Crystal	Space group	System	Method	Remark	Density of states within about 0.2 eV of the Fermi energy [states/eV per atom]
Co2V2Zn	P4/mbm, no. 127	(101) surface, 9.9 Å film	BEEF-vdW	-	1.085
La3Au4Sn2	C2/m	(010) surface, 9.4 Å film	r²SCAN+SOC	-	0.458
BaGe2Ru2	Fddd, no. 70	(010) surface, 15.7 Å film	GAM	-	0.567
MoSiTi	Pnma, no. 62	(001) surface, 12.0 Å film	HSE06	-	0.510
ZrSbSe	Immm	(100) surface, 5.6 Å film	HSE06	doubtful	0.354
GeSiTi	Fdd2, no. 43	-	WC	-	0.371
Nb4W5	I4/mmm, no. 139	(100) surface, 19.2 Å film	r²SCAN+D3(BJ)-ATM	-	0.669
As2CaCu2	P-3m1, no. 164	-	r2SCAN	-	0.592
CaO2Y2	I4/mmm, no. 139	-	PBEsol	-	0.657
Al2Ru3Ti	-	(010)-oriented film, about 13 Å thick ({110} on the underlying cubic axes), with Ge for the outermost Al	r2SCAN	-	0.468
Au3In2Sn	P21/m, no. 11	(010) surface, 7.7 Å film	PBEsol	doubtful	0.428
Ni4Ti	I4/m, no. 87	(110) surface, 11.9 Å film	WC	-	1.195
AuC2Hf4Zn	P-6m2, no. 187	(11-20) surface, 6.5 Å film	HSE06	-	0.486
InPt4	-	(100)-oriented film, about 9 Å thick ({310} on the underlying cubic axes)	HSE06	-	0.453
Sr2Mg6Sn3	P-62m	(10-10) surface, 22.4 Å film	PBEsol	-	0.310
AgAu	Imma, no. 74	(001) surface, 10.1 Å film	r2SCAN	doubtful	0.240